Task: estimate the PBEsol result for the band of the bend of OH bonded to Hf and Si (one mode per cell) at the reacting site before the step O-HfCl3* + H2 → O-HfHCl2* + HCl (earlier: HfCl4 binds at O-H and loses Cl as HCl) on α-cristobalite SiO$_2$(101) surface with 4.9 single silanol groups per nm² (1.6 nm² supercell) (remark: not checked against measurements; rough, from few k-points).
Answer: integrated IR absorption intensity per cell, summed over both in-plane polarisations 120 km/mol